r2SCAN+rVV10 gives GaBN2 (space group P-62m) (at 2 GPa) an effective mass of electrons of 0.36 mₑ. GGA-PBE predicts that GeTiO₄ (space group P6₃) (at the lattice parameters of GeSiO₄) (remark: doubtful) has an effective mass of electrons of 5.39 mₑ. GGA-PBEsol predicts that Föppl-structure dilithium peroxide has an effective mass of electrons of 0.90 mₑ. PBE+D3(BJ) predicts that ordered W₀.₇₅Mo₀.₂₅S₁.₅Se₀.₅ (space group P3m1) has an effective mass of electrons of 0.68 mₑ. WC predicts that TiSi₂O₆ (space group C2) (-3% (001) biaxial strain) (remark: doubtful) has an effective mass of electrons of 6.75 mₑ. GGA-PBE gives ZrSi₂O₆ (space group C2) an effective mass of electrons of 0.66 mₑ. GLLB-SC predicts that ScGaO₃ (space group R32) (at 8 GPa) has an effective mass of electrons of 0.47 mₑ. PBE+D3(BJ) predicts that HfZrSnS6 (space group P3m1) (on the lattice of HfZrSnSe6) has an effective mass of electrons of 0.61 mₑ. r2SCAN meta-GGA predicts that CsCl-type thallous bromide has an effective mass of electrons of 0.22 mₑ. When TlBr (Pm-3m) is measured, the electron mass is 0.525 m_e (CsCl structure, polaron mass, R point). BLYP predicts that titanium(IV) oxide (space group P4₂/nmc) (at 8 GPa) has an effective mass of electrons of 0.74 mₑ. Experiment gives TiO2 (anatase, I41/amd) at ambient pressure an electron mass of 1 m_e (smallest effective mass, slightly oxygen-deficient). r2SCAN+rVV10 gives ScZnInO₄ (space group R3m) an effective mass of electrons of 0.28 mₑ. revPBE gives SnSi5C6 (space group Cm) an effective mass of electrons of 0.30 mₑ. GGA-PBEsol predicts that ordered Mg₀.₅Zn₀.₅Si₀.₅Ge₀.₅O₃ (space group R3) (biaxially strained by +3% in the (0001) plane, cell otherwise fixed) has an effective mass of electrons of 0.28 mₑ. GGA-PBE gives Ti2Pt2GeSi (space group R3m) (+1.6% biaxial strain in the (0001) plane) an effective mass of electrons of 0.58 mₑ. GGA-PBE predicts that BaAl₂TiO₆ (space group P4/mmm) has an effective mass of electrons of 0.98 mₑ. DFT-LDA gives Zn₂SO₄ (space group P2/c) (+1.5% (001) biaxial strain) an effective mass of electrons of 0.38 mₑ.